Computed values

When GaP (No. 194) is calculated with GFN1-xTB (tight binding), the Hill-averaged shear modulus GH is 22.28 GPa, the VRH-averaged elastic modulus E is 60.98 GPa, the total energy per atom referenced to the zinc-blende (B3) structure is 405.8 meV per atom, the Poisson's ratio νH in the Hill approximation is 0.369, the vL (polycrystal) is 4.918 km s⁻¹ and the transverse wave speed cT in a polycrystalline solid is 2.243 km s⁻¹. When GaP (F-43m) is measured, the shear modulus is 56.5 GPa, the Young's modulus is 140 GPa, the Poisson's ratio is 0.31 (single crystal), the longitudinal speed of sound is 6.32 km/s (298 K) and the transverse speed of sound is 3.75 km/s.
We ran PBE on Ga₂B₃N₄As (No. 160) ((0001) biaxial strain, ε = +2.4%) and found that its DOS near EF (about ±0.2 eV) is 0.122 states/eV per atom.